Calculated properties

r2SCAN+rVV10 with independent particles and HSE06's gap, where absorption reaches 1 per μm gives hexagonal lead fluoride PbF2 in P-62m (gap: HSE06, wavelength: 589, thickness: 500) an optical absorption edge taken at α = 1 μm⁻¹ of 4.76 eV.

r2SCAN with independent particles and HSE06's gap, where absorption reaches 1 per μm gives tetragonal lithium tantalum nickel antimonide LiTaNi2Sb2 in I-42d (gap: HSE06, wavelength: 589, thickness: 500) (remark: by direct transitions alone, 0.67 eV above the indirect gap) an optical absorption edge taken at α = 1 μm⁻¹ of 1.36 eV.

r2SCAN+rVV10 with independent particles and HSE06's gap, where absorption reaches 1 per μm gives triclinic BrCl5Pd3 in P-1 (gap: HSE06, wavelength: 2000, thickness: 500) (remark: by direct transitions alone, 0.54 eV above the indirect gap) an optical absorption edge taken at α = 1 μm⁻¹ of 2.62 eV.

r2SCAN+rVV10 with independent particles and HSE06's gap, where absorption reaches 1 per μm gives orthorhombic lutetium aluminum selenide LuAlSe3 in Pnma (gap: HSE06, wavelength: 589, thickness: 500) (remark: 0.31 eV above the gap) an optical absorption edge taken at α = 1 μm⁻¹ of 3.30 eV.

r2SCAN with independent particles and HSE06's gap, where absorption reaches 1 per μm predicts that trigonal rubidium indium vanadium oxide Rb3InV2O8 in P-3m1 (gap: HSE06, wavelength: 589, thickness: 500) has an optical absorption edge taken at α = 1 μm⁻¹ of 5.21 eV.

r2SCAN+rVV10 with independent particles and HSE06's gap, where absorption reaches 1 per μm predicts that rhombohedral thallium silver gallium fluoride Tl2AgGaF6 in R-3 (gap: HSE06, wavelength: 589, thickness: 500) has an optical absorption edge taken at α = 1 μm⁻¹ of 5.37 eV.

r2SCAN with independent particles and r2SCAN's gap, where absorption reaches 1 per μm gives Mg2NiH4 in C2/c (gap: own, wavelength: 589, thickness: 500) (remark: by direct transitions alone, 0.29 eV above the indirect gap) an optical absorption edge taken at α = 1 μm⁻¹ of 2.20 eV.

r2SCAN+D4 with independent particles and HSE06's gap, where absorption reaches 1 per μm predicts that triclinic C8H6O4S2 in P-1 (gap: HSE06, wavelength: 589, thickness: 500) has an optical absorption edge taken at α = 1 μm⁻¹ of 2.59 eV.

r2SCAN with independent particles and HSE06's gap, where absorption reaches 1 per μm predicts that cubic lanthanum copper antimonide La3Cu3Sb4 in I-43d (gap: HSE06, wavelength: 589, thickness: 500) (remark: by direct transitions alone, 0.18 eV above the indirect gap) has an optical absorption edge taken at α = 1 μm⁻¹ of 0.71 eV.

r2SCAN+rVV10 with independent particles and HSE06's gap, where absorption reaches 1 per μm predicts that tetragonal lithium thallium silver telluride LiTl2AgTe2 in P-4m2 (gap: HSE06, wavelength: 589, thickness: 500) (remark: by direct transitions alone, 0.85 eV above the indirect gap) has an optical absorption edge taken at α = 1 μm⁻¹ of 1.89 eV.

r2SCAN+U with independent particles and HSE06's gap, where absorption reaches 1 per μm gives K2FeAuF6 in Fm-3m (gap: HSE06, wavelength: 589, thickness: 500) (remark: by direct transitions alone, 0.48 eV above the indirect gap) an optical absorption edge taken at α = 1 μm⁻¹ of 3.26 eV.

r2SCAN+U with independent particles and HSE06's gap, where absorption reaches 1 per μm predicts that Ca5Mn4O10 in C2 (gap: HSE06, wavelength: 589, thickness: 500) (remark: by direct transitions alone, 0.03 eV above the indirect gap) has an optical absorption edge taken at α = 1 μm⁻¹ of 2.42 eV.

r2SCAN with independent particles and HSE06's gap, where absorption reaches 1 per μm gives hexagonal potassium zinc phosphide KZnP in P6_3/mmc (gap: HSE06, wavelength: 589, thickness: 500) an optical absorption edge taken at α = 1 μm⁻¹ of 1.72 eV.

r2SCAN+D4 with independent particles and HSE06's gap, where absorption reaches 1 per μm predicts that trigonal BiITe in P3m1 (gap: HSE06, wavelength: 589, thickness: 500) (remark: by direct transitions alone, 0.08 eV above the indirect gap) has an optical absorption edge taken at α = 1 μm⁻¹ of 1.81 eV.

r2SCAN with independent particles and HSE06's gap, where absorption reaches 1 per μm predicts that orthorhombic calcium cadmium tin sulfide Ca2CdSnS4 in Pmm2 (gap: HSE06, wavelength: 589, thickness: 500) (remark: by direct transitions alone, 1.32 eV above the indirect gap) has an optical absorption edge taken at α = 1 μm⁻¹ of 1.98 eV.